Calculations on tantalum vanadium silicide (TaV₂Si₆) [C222] with PET-OMat-S (machine-learned potential) yield a ΔHf of -0.46 eV atom⁻¹.

Calculations on titanium molybdenum germanide (TiMo₅Ge₂) [P-4m2] with LDA yield a ΔHf of -0.35 eV atom⁻¹.

With BLYP, we obtain for indium gallium aluminum phosphide (In₂GaAlP₄) [R3m] (remark: doubtful: it includes the strain energy of another functional's geometry) a ΔHf of -0.42 eV atom⁻¹.

Calculations on Ta2GeC [R3m] with PBEsol yield a ΔHf of -0.55 eV atom⁻¹.

With r²SCAN, we obtain for gold aluminum phosphide (AuAl₃P₄) [P3m1] a ΔHf of -0.44 eV atom⁻¹.

Calculations on TaWCoRu₅ intermetallic [Immm] with PET-OMat-S (machine-learned potential) yield a ΔHf of -0.09 eV atom⁻¹.

Calculations on InPdAu6 [I4/mmm] with WC (remark: doubtful: it includes the strain energy of another functional's geometry) yield a ΔHf of -0.14 eV atom⁻¹.

Calculations on AgBiF4 [I41/amd] with LDA (remark: doubtful: it includes the strain energy of another functional's geometry) yield a ΔHf of -2.05 eV atom⁻¹.

With HSE06, we obtain for ZrTe [P-6m2] a ΔHf of -1.10 eV atom⁻¹.

With LDA, we obtain for LaScPd₂ intermetallic [P4/mmm] (remark: doubtful: it includes the strain energy of another functional's geometry) a ΔHf of -0.77 eV atom⁻¹.

With PET-MAD-S 1.6 (machine-learned potential), we obtain for KScIn₂I₅Cl [P1] a ΔHf of -1.34 eV atom⁻¹.

Calculations on GeTiO₄ [Cc] with HSE06 (remark: doubtful: it includes the strain energy of another functional's geometry) yield a ΔHf of -2.42 eV atom⁻¹.

With HSE06, we obtain for hafnium indium nitride (Hf₂InN) [P6₃/mmc] a ΔHf of -1.08 eV atom⁻¹.

With PET-MAD-S 1.6 (machine-learned potential), we obtain for InAl₅N₄P₂ [P3m1] a ΔHf of -0.89 eV atom⁻¹.

Calculations on molybdenum gallium carbide (Mo₂GaC) [R3m] with SevenNet-0 (machine-learned potential) yield a ΔHf of -0.21 eV atom⁻¹.

Calculations on barium bismuth oxide [R3] with r²SCAN yield a ΔHf of -1.90 eV atom⁻¹.